Compound  Symmetry  Case  Method  Remark  Result
beta-Si<sub>3</sub>N<sub>4</sub>  -  H<sub>i</sub>-C<sub>Si</sub> complex, spin state with total moment 0 μB for defect charge -1 and 1 μB for defect charge -2  r2SCAN  it has rearranged away from the named sites; one charge is never the lowest (negative U); such values missed their lab check  E<sub>rel</sub> (q = -1, from the q = -2 geometry) 1.89 eV
4H-SiC  -  Mo<sub>i</sub> defect, spin state with total moment 1 μB for defect charge +1 and 0 μB for defect charge 0  HISS  such values missed their lab check  E<sub>rel</sub> (q = +1, from the q = 0 geometry) 0.42 eV; Huang–Rhys factor on the q = +1 potential energy surface, starting from the q = 0 structure 8.0; effective vibrational energy ħΩ of the charge +1 state along the +1/0 configuration coordinate 46 meV; E<sub>rel</sub> (q = 0, from the q = +1 geometry) 0.38 eV; Huang–Rhys factor on the q = 0 potential energy surface, starting from the q = +1 structure 6.9; effective vibrational energy ħΩ of the charge 0 state along the +1/0 configuration coordinate 48 meV
quartz (SiO<sub>2</sub>)  #154  Pb<sub>Si</sub> defect, spin state with total moment 1 μB for defect charge -1 and 0 μB for defect charge -2  DD-r²SCAN  such values missed their lab check  E<sub>rel</sub> (q = -1, from the q = -2 geometry) 2.16 eV; E<sub>rel</sub> (q = -2, from the q = -1 geometry) 1.93 eV
InGaZnO<sub>4</sub>  #10  V<sub>O</sub>-Li<sub>Zn</sub> complex, ordered-cation cell, O site, neighbours 3 In + 1 Zn, d<sub>avg</sub> = 2.12 Å, M = 0 μB (q = +1), M = 1 μB (q = 0), metastable at q = +1  HISS  one charge is never the lowest (negative U); such values missed their lab check  E<sub>rel</sub> (q = +1, from the q = 0 geometry) 1.18 eV; Huang–Rhys factor on the q = +1 potential energy surface, starting from the q = 0 structure 51; effective vibrational energy ħΩ of the charge +1 state along the +1/0 configuration coordinate 19 meV; effective vibrational energy ħΩ of the charge 0 state along the +1/0 configuration coordinate 20 meV; emission linewidth at 0 K for hole capture by the 0 charge state 0.45 eV
monoclinic HfO2  P21/c  Cr on Hf's site, net spin 3 μB at charge -1 and 4 μB at charge -2  HISS  such values missed their lab check  E<sub>rel</sub> (q = -1, from the q = -2 geometry) 2.18 eV; E<sub>rel</sub> (q = -2, from the q = -1 geometry) 1.53 eV
Si  -  H<sub>i</sub>-Pd<sub>Si</sub> complex, spin state with total moment 1 μB for defect charge 0 and 0 μB for defect charge -1  DD-r²SCAN  the spin is unsure; such values missed their lab check  E<sub>rel</sub> (q = 0, from the q = -1 geometry) 0.16 eV; E<sub>rel</sub> (q = -1, from the q = 0 geometry) 0.18 eV
GaN  -  V<sub>N</sub>-In<sub>Ga</sub> complex, spin state with total moment 1 μB for defect charge +2 and 0 μB for defect charge +1  DD-r²SCAN  such values missed their lab check  E<sub>rel</sub> (q = +2, from the q = +1 geometry) 0.69 eV; Huang–Rhys factor on the q = +2 potential energy surface, starting from the q = +1 structure 29; effective vibrational energy ħΩ of the charge +2 state along the +2/+1 configuration coordinate 20 meV; E<sub>rel</sub> (q = +1, from the q = +2 geometry) 0.84 eV; Huang–Rhys factor on the q = +1 potential energy surface, starting from the q = +2 structure 31; effective vibrational energy ħΩ of the charge +1 state along the +2/+1 configuration coordinate 24 meV
beta-Ga<sub>2</sub>O<sub>3</sub>  #12  V<sub>O</sub> defect, at the O site with 4 Ga neighbors (average distance 2.01 Å), spin moment 0 μB in the +2 charge state and 1 μB in the +1 charge state, with the +1 charge state in a metastable structure  r2SCAN  one charge is never the lowest (negative U); such values missed their lab check  E<sub>rel</sub> (q = +2, from the q = +1 geometry) 0.85 eV; Huang–Rhys factor on the q = +2 potential energy surface, starting from the q = +1 structure 24; effective vibrational energy ħΩ of the charge +2 state along the +2/+1 configuration coordinate 27 meV; effective vibrational energy ħΩ of the charge +1 state along the +2/+1 configuration coordinate 18 meV
Ge  -  Au<sub>Ge</sub> defect, spin state with total moment 0 μB for defect charge +1 and 1 μB for defect charge 0  HSE06  the spin is unsure; such values missed their lab check  E<sub>rel</sub> (q = +1, from the q = 0 geometry) 0.05 eV; Huang–Rhys factor on the q = +1 potential energy surface, starting from the q = 0 structure 5.0; effective vibrational energy ħΩ of the charge +1 state along the +1/0 configuration coordinate 9 meV; E<sub>rel</sub> (q = 0, from the q = +1 geometry) 0.06 eV; Huang–Rhys factor on the q = 0 potential energy surface, starting from the q = +1 structure 6.8; effective vibrational energy ħΩ of the charge 0 state along the +1/0 configuration coordinate 8 meV
zinc-blende Si<sub>0.5</sub>Ge<sub>0.5</sub>  -  V<sub>Si</sub>-Ga<sub>Si</sub> complex, ordered-alloy cell, N↑ − N↓ equivalent to 1 μB with defect charge -2 and 0 μB with defect charge -3  r2SCAN  the same atoms are lower as another defect; the pair isn't bound at some charges; one charge would lose its carrier to a band; such values missed their lab check  E<sub>rel</sub> (q = -2, from the q = -3 geometry) 0.10 eV; Huang–Rhys factor on the q = -2 potential energy surface, starting from the q = -3 structure 7.5; effective vibrational energy ħΩ of the charge -2 state along the -2/-3 configuration coordinate 14 meV; E<sub>rel</sub> (q = -3, from the q = -2 geometry) 0.11 eV; Huang–Rhys factor on the q = -3 potential energy surface, starting from the q = -2 structure 8.0; effective vibrational energy ħΩ of the charge -3 state along the -2/-3 configuration coordinate 14 meV
monoclinic ZrO2  P21/c  Rh on Zr's site, net spin 0 μB at charge -1 and 1 μB at charge -2  DD-r²SCAN  one charge is never the lowest (negative U); such values missed their lab check  E<sub>rel</sub> (q = -1, from the q = -2 geometry) 1.41 eV; Huang–Rhys factor on the q = -1 potential energy surface, starting from the q = -2 structure 29; effective vibrational energy ħΩ of the charge -1 state along the -1/-2 configuration coordinate 44 meV; E<sub>rel</sub> (q = -2, from the q = -1 geometry) 1.26 eV; Huang–Rhys factor on the q = -2 potential energy surface, starting from the q = -1 structure 30; effective vibrational energy ħΩ of the charge -2 state along the -1/-2 configuration coordinate 37 meV
HfZrO4  Pc  vacancy of Zr, net spin 0 μB at charge -2 and 1 μB at charge -3, in a metastable form at charge -3  HISS  a lower electronic state was found; one charge is never the lowest (negative U); such values missed their lab check  E<sub>rel</sub> (q = -2, from the q = -3 geometry) 3.65 eV
ZnO  -  N<sub>i</sub> defect, total magnetic moment 1 μB for q = +2 and 2 μB for q = +1, metastable configuration at q = +2  HISS  one charge is never the lowest (negative U); from an extrapolated curve; such values missed their lab check  E<sub>rel</sub> (q = +2, from the q = +1 geometry) 1.36 eV; Huang–Rhys factor on the q = +2 potential energy surface, starting from the q = +1 structure 49
bixbyite In<sub>2</sub>O<sub>3</sub>  #206  H<sub>i</sub>-V<sub>O</sub> complex, total magnetic moment 1 μB for q = +2 and 0 μB for q = +1, metastable configuration at q = +1  r2SCAN  one charge is never the lowest (negative U); the pair isn't bound at some charges; such values missed their lab check  E<sub>rel</sub> (q = +2, from the q = +1 geometry) 0.38 eV; Huang–Rhys factor on the q = +2 potential energy surface, starting from the q = +1 structure 17; effective vibrational energy ħΩ of the charge +2 state along the +2/+1 configuration coordinate 11 meV; effective vibrational energy ħΩ of the charge +1 state along the +2/+1 configuration coordinate 11 meV